Calculated properties

According to PBEsol on HSE06 geometries, carbon replacing nitrogen adjacent to hydrogen in an interstitial position (C(N)–H(i)) in wurtzite AlN in P6_3mc, hexagonal (charge +1, spin 1/2, about Cs symmetry, nucleus: Al with 3 N at 1.83 to 1.88 Å, 1 H at 1.97 Å and 1 C at 2.03 Å, 2.03 Å from the atom with the most spin, mean of 2 alike) has a ²⁷Al quadrupolar coupling constant of 6.82 MHz and a Voronoi spin population of the atom of 0.009 electrons.
At the r2SCAN on HSE06 geometries level, Cl on O's site next to a vacancy of O in alpha-Al2O3 in R-3c (charge 0, spin 1/2, about C1 symmetry, nucleus: Al with 5 O at 1.86 to 2.05 Å, 2.43 Å from the atom with the most spin) shows a ²⁷Al quadrupolar coupling constant of -12.9 MHz and a Voronoi spin population of the atom of 0.195 electrons.